First-principles data

cubic spinel In2O4Zn by the Wannier-Mott model (on r2SCAN's masses and permittivity) (remark: by the Wannier-Mott model) => computed exciton binding energy included in the optical gap 0.15 eV